Computed values

Crystal  Space group  System  Method  Heat of formation [eV/atom]  experiment
MgZrGa2  P4/mmm  -  DFT (r2SCAN)  -0.48  -
AuCu3-type ScGa3  -  -  DFT (r2SCAN)  -0.51  -
monoclinic MoMn3B4  Pm, no. 6  -  DFT (r2SCAN)  -0.46  -
rhombohedral Sr2RhZn  R3m, no. 160  -  DFT (r2SCAN)  -0.38  -
tetragonal Be36Si(CN2)35N2  I-42m, no. 121  -  DFT (r2SCAN)  -0.52  -
triclinic Ba24Sr11VO36  P1, no. 1  -  DFT (r2SCAN)  -2.77  -
trigonal SrAlSnH  P3m1, no. 156  -  r2SCAN+rVV10  -0.56  -
tetragonal CuGaSiSe4  I-4, no. 82  -  hybrid DFT (HSE06)  -0.58  -
Tl3InS2  C2/m  -  r2SCAN+rVV10  -0.40  -
hexagonal Ti2PdAl3  P63/mmc, no. 194  -  DFT (r2SCAN)  -0.62  -
orthorhombic Y2TeS2  Immm, no. 71  -  r2SCAN+rVV10  -2.17  -
rhombohedral Rh3Al4  R-3m, no. 166  -  DFT (r2SCAN)  -0.98  -
hexagonal Ta16AgC8As7  P-6m2, no. 187  -  DFT (r2SCAN)  -0.60  -
body-centered cubic Mo  -  non-spin-polarized  DFT (r2SCAN)  0.00  -
rhombohedral NiTiO3  R3c, no. 161  -  r2SCAN+U  -2.47  NiTiO3 (trigonal): formation enthalpy -2.4918 eV/atom (298 K)
tetragonal In5Bi2Sb  I4/mcm, no. 140  non-spin-polarized  r2SCAN+rVV10  0.03  -